According to r²SCAN, the (10-10) FeCoAs surface (space group No. 189) (outermost layer Fe, subsurface As) has a mean tensile surface stress (τ11 + τ22)/2 of 0.5 N/m.